| compound | space group | system | method | remark | result |
|---|---|---|---|---|---|
| Cs$_{2}$K$_{2}$Na$_{4}$Te$_{3}$Se | Pm, monoclinic | - | DFT-HSE06 | - | formation energy from the elements -1.13 eV per atom |
| InAlS$_{2}$ | I4/mcm, tetragonal | Al$_{i}^{0}$, 32 atoms per supercell, pure elements as reference | DFT (LDA) | doubtful: it includes the strain energy of another functional's geometry | E$_{form}$ 1.68 eV |
| La$_{3}$Pt$_{2}$ | R$\bar{3}$, rhombohedral | V$_{La}^{0}$ (5-fold site), calculated in a cell of 30 atoms | r²SCAN+SOC | doubtful: a label or description may not fit the structure that was computed | DOS within ~0.4 eV of E$_{F}$ 0.847 states/eV per atom |
| Mn$_{5}$FeCo$_{6}$ | Cmmm, orthorhombic | (010)-oriented surface, thickness t = 6.0 Å | HISS | - | theoretical electronic band gap 0.00 eV |
| silver(I) tricyanomethanide | Ima2, orthorhombic | Hg$_{Ag}$, site fraction 1/4 | r²SCAN+D4 | - | theoretical largest spacing between adjacent energy levels near the Fermi level 1.843 eV; theoretical gap between the highest occupied and lowest unoccupied levels 0.064 eV |
| Mg$_{4}$HgSeTe$_{4}$ | Imm2, orthorhombic | - | DFT-r2SCAN | - | Debye temperature from elastic constants 183.7 K |
| MgBiO3 | R-3 | - | DFT-r2SCAN | - | electron effective mass m* 0.68 m_e |
| Sn$_{2}$ZrTiO$_{6}$ | I4mm, tetragonal | - | MACE-MPA-0 (machine-learned potential) | doubtful: it relaxed to a cell whose proportions differ from the given one's by over 8% | highest Gamma-point phonon wavenumber of the calculated cell 807.5 cm^-1; alloy formation enthalpy from the P4mm parent compounds SnTiO$_{3}$ and SnZrO$_{3}$ 6.737 meV/atom |
| NbAu$_{2}$ | P6/mmm, hexagonal | Fe$_{Au}$, site fraction 1/18 | MACE-MPA-0 (machine-learned potential) | - | substitution energy 0.74 eV |
| Pb$_{2}$HgSnTeSe$_{3}$ | Pm, monoclinic | - | DFT-r2SCAN | - | DOS within ~0.4 eV of E$_{F}$ 0.143 states/eV per atom |
| calcium metavanadate | C2/c, monoclinic | - | HISS | - | theoretical electronic band gap 5.54 eV |
| Ta$_{2}$Nb$_{4}$As$_{3}$P$_{3}$ | P1, triclinic | Zr$_{Nb}$ (site 3 of 4), site fraction 1/16 | DFT-r2SCAN | - | substitution energy -0.51 eV |
| InGa$_{4}$Al$_{3}$Sb$_{8}$ | R3m, rhombohedral | - | DFT-r2SCAN | - | cell parameter a 4.387 angstrom; c lattice constant 85.94 angstrom |
| Ti$_{2}$V$_{2}$Ir | I4/mmm, tetragonal | - | DFT-r2SCAN | - | DOS within ~0.2 eV of E$_{F}$ 0.955 states/eV per atom |
| hafnium disilicide | P2$_{1}$/m, monoclinic | - | DFT-r2SCAN | - | DOS within ~0.4 eV of E$_{F}$ 0.268 states/eV per atom; Voigt–Reuss–Hill shear modulus 98.85 GPa; VRH-averaged elastic modulus E 238.1 GPa; isotropic Poisson ratio (VRH) 0.204; polycrystalline longitudinal sound velocity 5.757 km/s; transverse elastic wave velocity in the polycrystal 3.510 km/s |
| Zr$_{2}$MoN$_{3}$ | C2/m, monoclinic | V$_{Zr}^{0}$ (site 1 of 2), calculated in a cell of 36 atoms | DFT-r2SCAN | - | DOS within ~0.4 eV of E$_{F}$ 0.331 states/eV per atom |
| PtGeTe | P213 | (001) surface, 9.4 Å film | DFT-PBEsol | - | CBM depth below vacuum 4.75 eV |
| SrAg$_{3}$Ga$_{9}$ | P$\bar{1}$, triclinic | - | DFT-PBEsol | - | cell parameter a 5.687 angstrom; cell parameter along the b axis 7.028 angstrom; c lattice constant 7.094 angstrom |
| cesium strontium chloride | P4/mbm, tetragonal | Br$_{Cl}$ (2-fold site), site fraction 1/18 | DFT-PBEsol | - | substitution energy 0.35 eV |
| MoNiB$_{2}$ | P2$_{1}$/m, monoclinic | (010)-oriented surface, thickness t = 7.6 Å | DFT-PBEsol | - | work function Φ 5.00 eV |
| CoAsTe | P213 | (001) surface, 5.9 Å film | DFT-HSE06 | - | CBM depth below vacuum 4.24 eV |
| Y$_{4}$Zr$_{4}$Bi$_{3}$Sb | Amm2, orthorhombic | - | DFT-r2SCAN | - | DOS within ~0.4 eV of E$_{F}$ 0.907 states/eV per atom; alloy formation enthalpy from the I4/mmm parent compounds YZrSb and YZrBi 1.162 meV/atom |
| Ta2TiC2Si | I4mm | neutral Ti vacancy, 30-atom cell | DFT-PBEsol | - | DOS within ~0.4 eV of E$_{F}$ 0.437 states/eV per atom |
| TaMo3Se4Te4 | P1 | neutral Te interstitial, 24-atom cell | optB88-vdW | doubtful: the cells may differ in a second way, such as a distortion that only some of them made, so their differences needn't come from the stated change | DOS within ~0.4 eV of E$_{F}$ 0.257 states/eV per atom |
| NpPt | Cmcm, orthorhombic | - | DFT-PBEsol | - | net spin moment 1.95 Bohr magnetons per atom |
| Hf$_{4}$S$_{4}$SeTe$_{3}$ | P1, triclinic | P$_{Te}$ (site 3 of 3), site fraction 1/6 | rev-vdW-DF2 | doubtful: it relaxed to a cell whose proportions differ from the given one's by over 8% | DOS within ~0.4 eV of E$_{F}$ 0.207 states/eV per atom |
| BiTeO$_{4}$ | P1, triclinic | I$_{Te}$ (3-fold site), site fraction 1/8 | r²SCAN+D4 | - | substitution energy 3.92 eV |
| TiMoSiGe | Pmm2 | Al substituting for Ge, 1 in 8 | DFT-HSE06 | - | substitution energy 0.15 eV |
| BaRhIn$_{2}$ | - | film with its surfaces parallel to the (001) planes, t ≈ 8 Å, outermost In atoms replaced with Mg | DFT (LDA) | - | work function Φ 3.41 eV |
| Ti$_{2}$Pt$_{3}$Cu$_{3}$ | R32, rhombohedral | (10$\bar{1}$0)-oriented surface, thickness t = 6.1 Å | DFT-r2SCAN | - | surface energy γ 1.97 J/m2 |
| Tl2PbHfS4 | C2/c | neutral Hf-on-Pb antisite, 32-atom cell, from the pure elements | DFT-PBEsol | doubtful | E$_{form}$ -0.61 eV |
| Sc2ZnGa | Fm-3m | - | DFT-r2SCAN | - | DOS within ~0.2 eV of E$_{F}$ 0.611 states/eV per atom; mean Fermi velocity ⟨v$_{F}$⟩ 3.501 10⁵ m/s |